DFT results

Within HSE06 ΔSCF on r2SCAN+rVV10 geometries, a surface Hf atom (bonded to 5 O and F, and to N of the adsorbate; 3.3 Å below the adsorbate-free surface's top heavy atom) beside intact adsorbed pyridine on amorphous HfO₂ bearing 6.7 fluorine atoms per square nanometer (surface coverage 0.84 nm⁻²) (remark: its lab check passed, but had no case like this; one small patch, and a learned potential made the glass; the surface is metastable, as it has a lower form; less sure for a transition metal in a compound) is found to have an E_B(Hf 4f7/2) − E_B(substrate Hf 4f7/2) of 0.70 eV.